When Pt3RuSr2Si4 in No. 115 is calculated with WC, the calculated VBM–CBM gap is 0.00 eV.
When GeBi2Se4 in No. 119 is calculated with r²SCAN, the formation enthalpy is -0.23 eV atom⁻¹.